DFT results

PBE predicts that a (0 1 0)-oriented surface of alpha-PbO2-type germanium oxide (thickness t = 5.4 Å) has a surface energy of 0.99 J/m².